Simulation summary

r²SCAN+rVV10 predicts that the band of the Ga-O stretch of O bonded to Ga and W (mixed with the W-O stretch of O bonded to Ga and W; one mode per cell) at the reacting site after the step O-H* + O-WF5* → (O)2WF4* + HF (earlier: WF6 binds at O-H and loses F as HF) on amorphous InGaZnO4 slab bearing 6.9 OH per square nanometer of surface (cell area 1.2 nm²) (remark: not checked against measurements; one small patch, and a learned potential made the glass; the product may have lower forms) has an IR intensity per cell with the field normal to the surface of 11 km/mol. DFT-LDA predicts that polar o-HfO2 co-doped on the cation sublattice with Sr (3.12%) and Nb (6.25%) (stress-free, one Hf29Nb2SrO64 SQS, monodomain, 1 = long axis, 3 = polarization direction with fluorite as the nonpolar reference) (remark: not checked against measurements) has a piezoelectric tensor component e33 of -1.49 C/m², a piezoelectric tensor component e31 of -1.39 C/m², a piezoelectric tensor component e32 of -1.40 C/m², a piezoelectric tensor component e15 of -0.14 C/m² and a piezoelectric tensor component e24 of 0.77 C/m². HISS + transition-state theory with r²SCAN prefactors predicts that interstitial H in amorphous In-Zn-O with an In/Zn atomic ratio of 2/1 (model 4 (168 atoms/cell)) (remark: a learned potential made the glass; the activation energy is too high, to judge by measurements) has a log D (base 10, D in cm²/s) for the +1 charge state at 100 °C of -17.5, a log D (base 10, D in cm²/s) for the +1 charge state at 200 °C of -14.3, a log D (base 10, D in cm²/s) for the +1 charge state at 300 °C of -12.3 and a log D (base 10, D in cm²/s) for the +1 charge state at 400 °C of -10.9. LAK ΔSCF on r²SCAN geometries predicts that an In atom (with a share of the trapped electrons; neighbours O at 2.19, 2.26, 2.28, 2.33 and 2.39 Å; nearest metal Zn at 2.76 Å; 1.8 Å from the defect) at an O vacancy (charge 0; the missing O was bonded to 1 In and 2 Zn; nearest metals Zn at 1.8 Å, In at 1.8 Å, Zn at 1.8 Å, In at 3.4 Å and In at 3.4 Å) in amorphous In-Ga-Zn oxide (In:Ga:Zn = 1:3:2) (remark: not checked against measurements; a learned potential made the glass) has an EB(In 3d) − ⟨EB(In 3d, defect-free film)⟩ of -0.34 eV. r2SCAN meta-GGA predicts that cleavage fracture on a (111) plane decorated with Re_Rh substitutional defects in Rh (No. 225) (1 Re per 4 primitive in-plane unit cells (planar density 4.0 × 10¹⁴ cm⁻²), electrically neutral cell, cleaved between layers initially 2.19 Å apart, Re on the relaxed fracture surface) (remark: r2SCAN probably overstates the clean faces' magnetism) has a work function (of the face with Re) of 5.23 eV. DD-r²SCAN gives the (H(i) + O(i)) complex in bixbyite In2O3 (No. 206) (total spin moment of 1 μB in the +2 charge state and 0 μB in the +1 charge state, with a metastable structure in the +2 charge state) (remark: the pair isn't bound at some charges; the host also self-traps holes; from an extrapolated curve; such barriers missed their lab check, and real ones can be far lower) a classical hole capture barrier at charge +1 from the configuration coordinate diagram of 0.09 eV and a non-radiative hole-capture barrier by Marcus theory, starting from charge state +1 of 0.10 eV. PBEsol ΔSCF on r²SCAN+rVV10 geometries predicts that a Cl atom (no bond to the surface; accepting 3 H bonds from O) of reacted SiMe3Cl (split into C3H9Si (on O) and Cl (with no bond to the surface)) on amorphous Ta2O5 bearing 4.7 OH groups per square nanometer (surface coverage 0.79 nm⁻²) (remark: not checked against measurements; one small patch, and a learned potential made the glass; the surface is metastable, as it has a lower form; other products may be lower) has a ΔBE(Cl 2p3/2) relative to gas-phase (CH3)3SiCl (Cl bonded to Si) of -3.17 eV. harmonic transition-state theory on optB88-vdW//rev-vdW-DF2 predicts that the reaction SiH3N(CH3)2* → N(CH3)2* + SiH3* on Si-terminated C54-TiSi2(111) precovered with 8.8 Br per nm² (1.36 nm² cell) (remark: the same calculation in rev-vdW-DF2 missed its lab check on clean surfaces' barriers; the surface itself rearranges; an adsorbed state may be short-lived; it may split as it lands; the layer has a lower arrangement that the search missed; the layer rearranges into a higher form than its reference, and a lower one may exist; the search may have missed a lower arrangement of the layer; may include a further rebuilding of the surface; the layer is metastable; only an estimate, as no saddle converged; may be too fast, as any rise to the separated fragments isn't counted) has a 200 °C forward rate constant, log10(k/s⁻¹) of -15.2, a 300 °C forward rate constant, log10(k/s⁻¹) of -10.9 and a 400 °C forward rate constant, log10(k/s⁻¹) of -7.8. r²SCAN ΔSCF on r²SCAN+rVV10 geometries predicts that an N atom (in C11H24HfN3; bonded to 2 C and Hf; N-C 1.43 to 1.44 Å, N-Hf 2.10 Å) of reacted HfCp(NMe2)3 (turned into C11H24HfN3 (with H from the slab, on O)) on hydroxylated m-ZrO2(-111) slab with 4.5 bridge-bonded OH per nm² of surface (surface coverage 0.75 nm⁻²) (remark: not checked against measurements; other products may be lower) has a core-level N 1s binding-energy shift relative to N bonded to 2 C and Hf in gaseous HfCp(NMe2)3, a mean over 3 such atoms of -0.85 eV, an initial-state N 1s binding energy shift vs. N bonded to 2 C and Hf in gas-phase HfCp(NMe2)3, mean of 3 such atoms of 0.07 eV and a core-hole screening contribution to the nitrogen 1s shift relative to N bonded to 2 C and Hf in gaseous HfCp(NMe2)3, mean of 3 such atoms of -0.92 eV. r²SCAN+rVV10 with HSE06 band edges predicts that the point defect Ir(Sb) in BiSbTe3 (No. 10) (ordered alloy, chemical potentials referenced to the elemental phases) (remark: an unsure finite-size correction; not checked against measurements) has a formation energy (EF = Eg/2) of 0.43 eV and a favored charge state for the Fermi level at the gap center of 0.00 e. r2SCAN meta-GGA gives an O atom (neighbours Ga at 1.87 Å (which has 3 O), Zn at 1.95 Å (4 O), Zn at 1.95 Å (4 O); 3.22 Å from the defect) at an O vacancy with one H 2.5 Å away (charge 0; as H on metal; the missing O was bonded to 1 In, 1 Ga and 2 Zn; the metals nearest to the vacant site are Ga at 1.8 Å, Zn at 2.1 Å, In at 2.4 Å, Zn at 2.5 Å and Ga at 3.3 Å) in a-InGaZnO (In:Ga:Zn = 1:1:4) (remark: not checked against measurements; a learned potential made the glass; this form is never the stable one in HSE06) a ¹⁷O a_iso of -48.0 MHz, a ¹⁷O hyperfine principal value (smallest in magnitude) of -34.3 MHz, a principal ¹⁷O hyperfine coupling constant of intermediate magnitude of -34.6 MHz and a largest-magnitude principal component of the oxygen-17 hyperfine interaction of -75.0 MHz. r²SCAN+rVV10 predicts that Zr single atom + V_Se(top) + V_Se(bottom), nearest pair, in free-standing 1T-HfSe2 monolayer (at the transition state for crossing the sheet) (remark: the spin state depends on the k-mesh) has an atomic moment of zirconium by Hirshfeld analysis of 1.68 μB and a total magnetic moment of 2 μB. DFT (PBEsol) predicts that one adsorbed Al atom at a B-type step (triangular microfacet) of Al(111) with an alternating Al–Mn step edge (remark: the added element's arrangement is assumed) has a minimum Mn distance at the step's foot of 2.48 Å, a Bader atomic charge at the step foot of 0.20 e and a magnitude of the Hirshfeld spin moment at the step's foot of 0.03 μB. r²SCAN+rVV10 predicts that an unsupported (211) nanosheet comprising 5 cationic layers of antipolar Pbca-Hf0.5Zr0.5O2 (indexed with a = 10.0 Å, b = 5.2 Å, c = 5.1 Å, alternating Hf/Zr planes, -1.5% in-plane biaxial strain, unpassivated) (remark: not checked against measurements) has an average metal–oxygen bond distance for O bonded to 2 cations on the side with the higher vacuum level of 1.99 Å, an avg. O Bader charge (bound to 2 cations, higher-E_vac face) of -1.25 e, an average metal–oxygen bond distance for O bonded to 3 cations on the side with the higher vacuum level of 2.14 Å, an avg. O Bader charge (bound to 3 cations, higher-E_vac face) of -1.34 e, an average metal–oxygen bond distance for O bonded to 4 cations on the side with the higher vacuum level of 2.17 Å and an avg. O Bader charge (bound to 4 cations, higher-E_vac face) of -1.34 e. HISS predicts that the point defect V(La) in rhombohedral AlLaO3 (N↑ − N↓ equivalent to 3 μB at q = 0 and 2 μB at q = -1) (remark: the spin is unsure; such values missed their lab check) has a photon energy of vertical emission on electron capture at charge 0, if radiative of 3.61 eV and a vertical photoionization energy for hole emission from charge state 0 of 2.54 eV. RPBE predicts that fluorine interfacial diffusion at the coincidence-lattice interface of Ru(0001) against Ti-terminated TiN(111) (16:13 lattice match, 13.9° rotation, strains of 0.3% and 0.3% in TiN) (remark: the same calculation in r2SCAN missed its lab check; an idealized interface) has a ΔE for moving the solute from its most stable bulk Ru site to the segregation site (negative = downhill) of -3.23 eV. r2SCAN meta-GGA gives La interstitial migration in zincblende SZn (No. 216) (path: the lowest for long-range travel, charge +3) (remark: it may have changed its form; not checked against measurements) an activation energy for migration under hydrostatic strain, volume change -1.5% of 0.918 eV, a minimum hopping barrier among orientations at ε_biaxial = +2% in the (001) plane of 0.838 eV and an Em under [110] uniaxial stress at +1% strain (most favourable orientation) of 0.873 eV. RPBE//r²SCAN+rVV10 gives the reaction O-H* + AlMe3 → O-AlMe2* + CH4 (first ligand exchange) on SiO2(101) (α-cristobalite) with 2.4 trimethylsiloxy groups and 2.4 OH per nm² (1.63 nm² supercell) (remark: r2SCAN+rVV10 missed its lab check on barriers; includes a rearrangement after desorption) an effective activation barrier E_eff (maximum height of any state above any preceding state, desorption included) of 1.40 eV. rev-vdW-DF2//r²SCAN+rVV10 predicts that the reaction (O)2AlMe* + H2O → (O)2Al(OH)* + CH4 (co-reactant's ligand exchange; following O-H* + AlMe3 → O-AlMe2* + CH4 and then O-H* + O-AlMe2* → (O)2AlMe* + CH4; the grafted Al is bonded to two O and one OH of the surface) on hydroxylated α-Al2O3(0001) surface (15.3 bridging OH nm⁻²) (1.37 nm² surface cell) (remark: not checked against measurements) has a binding energy before reaction (negative if bound) of -0.64 eV, an overall reaction energy, from separated reactants to separated products of -1.48 eV, an energy change from separated reactants to products still adsorbed on the surface of -1.63 eV and a desorption energy of the gas-phase product of 0.15 eV. r²SCAN on r²SCAN+rVV10 geometries predicts that an unsupported (001) nanosheet comprising 6 cationic layers of antipolar Pbca-HfO2 (10.0 × 5.2 × 5.0 Å cell setting, +3% equibiaxial strain, adsorbate-free) (remark: not checked against measurements; it may have no barrier to the lower form; only metastable) has an E_surf (mean of both faces, relative to the equally strained crystal) of 1.77 J/m2, an energy above the unstrained bulk P21/c phase of 630.6 meV per cation and an absolute vacuum-level difference between the two surfaces of 0.00 eV. HSE06+D3(BJ) gives an O vacancy with added F near the interface of amorphous Al2O3 on SnO(001) (1.1 Å into the amorphous Al2O3 from interface 1) (remark: one site in one model) a total spin magnetisation in charge state 0 of 1 μB, a shortest bond length of the F atom, to Al, charge state 0 of 1.690 Å, a Q(F) from IAO analysis, charge state 0 of -0.59 e and a Hirshfeld spin population of the most spin-polarized atom, Al, charge state 0 of 0.52 μB. LAK on r²SCAN geometries predicts that a Zn atom (bonded to 4 O at 1.95 to 2.12 Å) in a-InGaZnO (In:Ga:Zn = 10:1:1) (sample 5, generated by quenching, no defect introduced) (remark: such values missed their lab check; a learned potential made the glass) has a ⁶⁷Zn C_Q of -24.3 MHz. HSE06 hybrid DFT gives Pb on Cd's site in zinc-blende CdS (F-43m) a ZPL energy for electron capture by the +1 charge state of 1.22 eV, a Franck–Condon relaxation energy on electron trapping by the +1 charge state of 0.51 eV, an average vibrational quantum for electron capture by a centre of charge +1 of 34 meV, a lower limit of the Huang-Rhys parameter for electron capture at q = +1 of 14.9, a classical barrier for nonradiative electron capture in the +1 charge state of 0.25 eV and a photoluminescence peak energy for radiative recombination of a conduction-band electron with the defect in charge state +1 of 0.71 eV. ωB97M-V/C-PCM//B3LYP-D4 predicts that the reaction H2O2 + AlCl2(PH2)(H2O) → H2O + AlCl2(OPH2)(H2O) in aqueous solution (solutes in molecular (undissociated) form, 1 M in pure water, implicit solvation only) (remark: checked against only a few measurements) has a ΔG_rxn at 25 °C of -408.8 kJ/mol. r²SCAN+rVV10 gives a surface W atom (bonded to O and 10 W, and to O of the adsorbate; 1.2 Å below the adsorbate-free surface's top heavy atom) beside the adsorbed product of the step MeOH → OMe* + H* (MeOH dissociates at a bond to H) on half-monolayer (2×1) phase of O in triply coordinated sites on W(110) (surface coverage 0.88 nm⁻²) (remark: the product may have lower forms) a bond distance R(W–O) of 2.06 Å, a length of the shortest tungsten–tungsten bond of 2.65 Å, a maximum bond distance r_max(W–W) of 3.16 Å and a surface–adsorbate W–O bond length of 2.08 Å. ωB97M-V/SMD//B3LYP-D4 with no outer waters gives aqueous [V(NH3)(H2O)5]²⁺ (octahedral, quartet) an intrinsic atomic orbital partial charge on vanadium of 1.15 e, an intrinsic atomic orbital charge on the ammonia ligand of 0.18 e, a mean IAO partial charge on the H₂O ligands of 0.13 e, a maximum hydrogen IAO charge of 0.434 e and a spin population ρs(V) of 2.96. RPBE on r²SCAN geometries gives Mn migration by the vacancy mechanism in Ni2Al3 (P-3m1) (on Ni's site, paired with a vacancy of Ni) (remark: not checked against measurements; the whole cell distorts, so it may depend on the cell's size; activation energies built on it missed their lab check) an Em in the (001) plane of 2.27 eV, an upper bound on the 3D migration barrier of 2.47 eV and an energy of the highest solute–vacancy exchange transition state above the lowest-energy solute–vacancy pair of 1.59 eV. DD-PBE0 on HSE06 geometries gives B on N's site next to N on B's site in h-BN (P63/mmc) (at the measured lattice, charge -1, spin 1/2, about C1 symmetry, nucleus: B with 3 N at 1.44 to 1.48 Å, 4.03 Å from the atom with the most spin) (remark: this charge is never the stable one) an a_iso(¹¹B) of 4.83 MHz, a dipolar hyperfine coupling T of ¹¹B (A∥ = a_iso + 2T) of 3.43 MHz, a nuclear quadrupole coupling constant of ¹¹B of 3.30 MHz and a spin-up minus spin-down electron count in the atom's Voronoi cell of 0.048 electrons. G0W0@ωB97X-D3(BJ)//ωB97X-D3(BJ) gives gaseous Cu(nacnac)(N2) (name: (N,N'-dimethyl-2,4-pentanediiminato)(dinitrogen)copper) (remark: not checked against measurements) an ionisation energy of occupied level 25, counted from the highest, degenerate levels grouped of 20.8 eV, an ionisation energy of occupied level 26, counted from the highest, degenerate levels grouped of 21.8 eV, an ionisation energy of occupied level 27, counted from the highest, degenerate levels grouped of 22.3 eV, an ionisation energy of occupied level 28, counted from the highest, degenerate levels grouped of 23.3 eV, an ionisation energy of occupied level 29, counted from the highest, degenerate levels grouped of 23.9 eV and an ionisation energy of occupied level 30, counted from the highest, degenerate levels grouped of 27.5 eV. r2SCAN meta-GGA gives a Zn atom (bonded to 4 O; 3.28 Å from the defect) at interstitial H (charge -1; as a hydroxyl; nearest metals Zn at 2.3 Å, Zn at 2.5 Å, In at 2.8 Å, Zn at 3.3 Å and In at 3.3 Å) in amorphous ternary oxide containing indium and zinc in a mole ratio of 1 to 1 (remark: not checked against measurements; a learned potential made the glass; it may ionize in a larger cell; metals trap two of the electrons, and in HSE06 such forms are almost never as stable as charge +1; without the cell's charged background, about 0.2 eV higher per unit of positive charge; with the core hole its sign may differ) an initial-state Zn 1s core-level shift (CLS) from the mean Zn binding energy in the defect-free film of -0.02 eV and a Zn 1s binding energy shift without final-state effects, relative to the same atom in the absence of the defect of -0.08 eV. harmonic transition-state theory on RPBE//rev-vdW-DF2 gives the reaction Ru(cymene)(tmm)* → Ru(CH2C(CH)CH2)(cymene)* + H* on Ru(0001) precovered with 7.5 O per nm² (1.59 nm² cell, cymene: p-cymene, tmm: trimethylenemethane) (remark: may be too fast, as any rise to the separated fragments isn't counted; the reactant is unbound in this method, so this means little) a 200 °C forward rate constant, log10(k/s⁻¹) of 5.7, a 300 °C forward rate constant, log10(k/s⁻¹) of 7.0 and a 400 °C forward rate constant, log10(k/s⁻¹) of 7.9. PBEsol ΔSCF on r²SCAN+rVV10 geometries predicts that a surface Cu atom (bonded to 9 Cu, and to W of the adsorbate; 0.3 Å below the adsorbate-free surface's top heavy atom) beside the adsorbed product of the step WCl5 → WCl4* + Cl* on bare Cu(111) (coverage 1.14 per nm²) (remark: its lab check passed, but had no case like this; may be in another magnetic state; the product may have lower forms) has a Cu 2p3/2 BE (vs. EF, one-point calibration to experiment) of 933.09 eV and a Cu 2p3/2 CLS relative to the substrate component of 0.28 eV.